Computed values

Mo5Pt3 (Cmmm)
functional: HSE03
DOS near EF (about ±0.2 eV): 0.586 states/eV per atom

MgZnO2 (P-4m2), uniaxial strain ∥ [001]: +2%
functional: r2SCAN meta-GGA
average Poisson strain: -0.824 %

RbMg4P2As (P4/mmm)
functional: DFT (PBEsol)
ΔEf: -0.63 eV/atom

Cs2Li2OIBr (I4mm)
functional: evGW0@PBEsol
computed E_gap: 3.33 eV